Calculated properties

crystal & symmetry & functional & atomic volume [Å3/atom] \\
\hline
InGaAlSb3 & #156 & PET-MAD-S 1.6 (machine-learned potential) & 31.1 \\